[r2SCAN] Sc8RuGa2 in C2/m: free-carrier plasma frequency = 2.03 eV, Fermi-surface rms average of vF = 2.17 ×10⁵ m/s, figure of merit ρ0λ = 28.0 ×10⁻¹⁶ Ω m², smallest principal plasma frequency = 1.64 eV, highest plasma frequency ωp in any direction = 2.44 eV, ρλ product along the best axis = 21.1 ×10⁻¹⁶ Ω m²
[r2SCAN] GaAu3Ca2Ge4 in P-4m2: free-carrier plasma frequency = 4.27 eV, Fermi-surface rms average of vF = 7.92 ×10⁵ m/s, figure of merit ρ0λ = 22.9 ×10⁻¹⁶ Ω m², smallest principal plasma frequency = 2.52 eV, highest plasma frequency ωp in any direction = 4.91 eV, ρλ product along the best axis = 18.1 ×10⁻¹⁶ Ω m²
[r2SCAN] Zr4AlSn in I422: free-carrier plasma frequency = 2.99 eV, Fermi-surface rms average of vF = 3.11 ×10⁵ m/s, figure of merit ρ0λ = 18.3 ×10⁻¹⁶ Ω m², smallest principal plasma frequency = 2.95 eV, highest plasma frequency ωp in any direction = 3.06 eV, ρλ product along the best axis = 18.2 ×10⁻¹⁶ Ω m²
[r2SCAN] Zn3Ni2Zr2 in C2/m: free-carrier plasma frequency = 3.69 eV, Fermi-surface rms average of vF = 3.72 ×10⁵ m/s, figure of merit ρ0λ = 15.0 ×10⁻¹⁶ Ω m², smallest principal plasma frequency = 2.91 eV, highest plasma frequency ωp in any direction = 4.60 eV, ρλ product along the best axis = 10.7 ×10⁻¹⁶ Ω m²
[r2SCAN+rVV10] Bi2Sn2Y5 in Cmce: free-carrier plasma frequency = 1.55 eV, Fermi-surface rms average of vF = 2.11 ×10⁵ m/s, figure of merit ρ0λ = 49.0 ×10⁻¹⁶ Ω m², smallest principal plasma frequency = 1.06 eV, highest plasma frequency ωp in any direction = 1.78 eV, ρλ product along the best axis = 38.4 ×10⁻¹⁶ Ω m²
[r2SCAN] MnVSb in F-43m: free-carrier plasma frequency = 3.73 eV, Fermi-surface rms average of vF = 4.86 ×10⁵ m/s, figure of merit ρ0λ = 17.5 ×10⁻¹⁶ Ω m², transport spin polarization = -67 %
[r2SCAN] Ta6SnSb in Pm-3: free-carrier plasma frequency = 3.30 eV, Fermi-surface rms average of vF = 3.32 ×10⁵ m/s, figure of merit ρ0λ = 16.7 ×10⁻¹⁶ Ω m²
[r2SCAN] SnGa2Co2 in P-3m1: free-carrier plasma frequency = 3.34 eV, Fermi-surface rms average of vF = 3.46 ×10⁵ m/s, figure of merit ρ0λ = 16.3 ×10⁻¹⁶ Ω m², smallest principal plasma frequency = 3.29 eV, highest plasma frequency ωp in any direction = 3.37 eV, ρλ product along the best axis = 16.0 ×10⁻¹⁶ Ω m²